Simulation summary

Calculations on Sc2SiZr6 (Immm, orthorhombic) with optB88-vdW (remark: doubtful: it includes the strain energy of another functional's geometry) yield an energy relative to the composition-weighted average of Sc8Si and Zr8Si in their I4/mmm forms of -4.782 meV/atom.